DFT results

VSnS2Se2 (P3m1), +2.25% biaxial strain in the (0001) plane; PBE+D3(BJ); net magnetic moment μ: 0.17 Bohr magnetons per atom
CoMn2SnO6 (R3); AM05; net magnetic moment μ: 0.90 Bohr magnetons per atom
Hf2CoGeSi3 (Cmcm); PBE; net magnetic moment μ: 0.00 Bohr magnetons per atom
ZnNiF5 (P21/c); r2SCAN; net magnetic moment μ: 0.00 Bohr magnetons per atom
Na2H4NiSe2O10 (P-1); r2SCAN0; net magnetic moment μ: 0.11 Bohr magnetons per atom
LiMnS2 (R-3m); PBEsol (remark: not the ground state); net magnetic moment μ: 1.00 Bohr magnetons per atom
LaFeO3 (R3m); r2SCAN; net magnetic moment μ: 0.00 Bohr magnetons per atom; vs observed: LaFeO3 (orthorhombic perovskite, Pnma): saturation moment per atom 0.0088 μB (single crystal, in a saturating field, weak ferromagnetic moment of canted antiferromagnet)
Ni2SeO (P4/mmm); PBE (remark: doubtful); net magnetic moment μ: 0.31 Bohr magnetons per atom
Fe2PtNi9 (P4/mmm); PBE; net magnetic moment μ: 0.98 Bohr magnetons per atom
Ag2CoPb (Fm-3m); r2SCAN+rVV10 (remark: not the ground state); net magnetic moment μ: 0.49 Bohr magnetons per atom
NiAuCo2In2 (P3m1); PBE; net magnetic moment μ: 0.29 Bohr magnetons per atom
AgCrSeTe (R3m), +3% biaxial strain in the (0001) plane; r2SCAN; net magnetic moment μ: 0.75 Bohr magnetons per atom
Fe2Pt2Co3 (I4/mmm); PBEsol; net magnetic moment μ: 1.63 Bohr magnetons per atom
ordered MnGa0.75Al0.25 (Pmmm); RPBE; net magnetic moment μ: 1.31 Bohr magnetons per atom
WVS2Se2 (P3m1), -1% biaxial strain in the (0001) plane; SCAN; net magnetic moment μ: 0.15 Bohr magnetons per atom
RuCoAg2 (Fm-3m); r2SCAN; net magnetic moment μ: 0.96 Bohr magnetons per atom
Fe2PtCo (Pmm2); LDA; net magnetic moment μ: 1.77 Bohr magnetons per atom
FeCO3 (R-3c), at 5 GPa; LDA; net magnetic moment μ: 0.80 Bohr magnetons per atom
MnSiN2 (Pna21); mBJ; net magnetic moment μ: 0.00 Bohr magnetons per atom
FeCr2Se4 (Fd-3m); PBEsol; net magnetic moment μ: 0.30 Bohr magnetons per atom
Pb2RuNbO6 (P4/mmm), +1% biaxial strain in the (001) plane; PBE; net magnetic moment μ: 0.11 Bohr magnetons per atom
ordered FeSe0.5Te0.5 (P4/nmm); revPBE; net magnetic moment μ: 1.01 Bohr magnetons per atom
CrNiTe2 (P-3m1), -3% uniaxial strain along [11-20]; PBEsol; net magnetic moment μ: 0.65 Bohr magnetons per atom
Cu3FeNi2O6 (C2/m); PBE+U; net magnetic moment μ: 0.58 Bohr magnetons per atom